DFT results

zirconium tin molybdenum oxide (Zr3SnMo8O32) (C2, #5), (201) face by r²SCAN (remark: perhaps lowered by a distortion) -> surface energy γ 0.7 J m⁻²
N2S3O5 (P2_1/c, #14), (120) face by r²SCAN+rVV10 -> surface energy γ 0.2 J m⁻²
Mg-Zn compound Mg2Zn7 (R-3m, #166), (01-15) face by r²SCAN -> surface energy γ 0.9 J m⁻²
lead tin telluride (PbSn3Te4) (Pm-3m, #221), (210) face by r²SCAN+rVV10 -> surface energy γ 0.4 J m⁻²
lithium nickel aluminum oxide (LiNi3AlO5) (Cm, #8), (20-3) face by r²SCAN+U -> surface energy γ 1.2 J m⁻²
Sc-Ni-Ir compound Sc3Ni2Ir (P4/mmm, #123), (103) face, no spin by r²SCAN+rVV10 -> surface energy γ 1.8 J m⁻²
Hf-Zn-Al compound Hf2ZnAl3 (R-3m, #166), (10-11) face by r²SCAN -> surface energy γ 1.8 J m⁻²
Ti-Ir-Al compound Ti2IrAl3 (P6_3/mmc, #194), (10-10) face by r²SCAN -> surface energy γ 1.6 J m⁻²
ordered Sn0.5Ge0.5 (F-43m, #216), (100) face by r²SCAN+rVV10 -> surface energy γ 1.0 J m⁻²
nickel boride (Ni5B2) (C2/c, #15), (31-1) face, no spin by r²SCAN -> surface energy γ 2.7 J m⁻²
CsAsTeO6 (P312, #149), (10-11) face by r²SCAN -> surface energy γ 0.5 J m⁻²
ordered AgTa1.75Nb0.25F12 (P1, #1), (102) face by r²SCAN+D4 -> surface energy γ 0.2 J m⁻²
Bi2TeO6 (Cmce, #64), (130) face by r²SCAN -> surface energy γ 1.0 J m⁻²
Sc-Rh-In compound Sc5Rh2In4 (Pbam, #55), (010) face by r²SCAN -> surface energy γ 1.4 J m⁻²
potassium gold telluride (KAuTe) (P6_3/mmc, #194), (11-22) face by r²SCAN -> surface energy γ 0.3 J m⁻²
manganese cobalt silicide (Mn3CoSi) (P2_13, #198), (100) face by r²SCAN -> surface energy γ 2.0 J m⁻²
tau-boride Ti3Ni20B6, (110) face, no spin by r²SCAN -> surface energy γ 2.7 J m⁻²
Cu5SiO4 (P2_1/c, #14), (10-2) face by r²SCAN -> surface energy γ 0.5 J m⁻²
Ba-Ag-Zn compound Ba2Ag5Zn5 (Amm2, #38), (001) face by r²SCAN+rVV10 -> surface energy γ 1.0 J m⁻²
hafnium cobalt germanide (Hf6Co16Ge7) (Fm-3m, #225), (110) face by r²SCAN+rVV10 -> surface energy γ 2.4 J m⁻²
Zn16Si16Sb31As (C2), (101) surface by r²SCAN (remark: may be polar) -> surface energy γ 0.7 J m⁻²
Mn-Fe-Ga compound MnFe4Ga (P-1, #2), (001) face by r²SCAN -> surface energy γ 2.0 J m⁻²
Ca2AgSbO6 (P2_1/c, #14), (111) face by r²SCAN+rVV10 (remark: may be polar) -> surface energy γ 1.3 J m⁻²
Ag3Ge5P6 (I-43m, #217), (100) face by r²SCAN -> surface energy γ 1.1 J m⁻²
potassium lead oxide (K2PbO3) (Cmc2_1, #36), (110) face by r²SCAN+rVV10 -> surface energy γ 0.5 J m⁻²
thorium nickel boride (Th2Ni5B4) (C2/m, #12), (001) face, no spin by r²SCAN -> surface energy γ 1.7 J m⁻²
CsSrCl3 (Pnma), (100) surface by r²SCAN+rVV10 -> surface energy γ 0.3 J m⁻²
Th-Co-Ga compound ThCoGa (P-62m, #189), (11-20) face, no spin by r²SCAN -> surface energy γ 1.5 J m⁻²
MnIr2 (Cm), (11-2) surface by r²SCAN -> surface energy γ 2.5 J m⁻²
strontium nickel antimonide (SrNi2Sb2) (I4/mmm, #139), (116) face, no spin by r²SCAN+rVV10 -> surface energy γ 0.8 J m⁻²
bismuth indium selenide (Bi2In2Se5) (P-3m1, #164), (0001) face by r²SCAN+rVV10 -> surface energy γ 0.1 J m⁻²
barium tin phosphide (BaSn2P2) (P4_2mc, #105), (110) face by r²SCAN+rVV10 -> surface energy γ 0.6 J m⁻²